* NiCo9Al2 (space group P-3m1), at 2.5 GPa: EAM (force field) atomic volume 11.6 Å³/atom
* tetragonal ScInAl2N4 (space group I-4), (001) in-plane biaxial strain of -1%: DFT-PBEsol (remark: without LO-TO splitting) ω_max(Γ) 682 cm^-1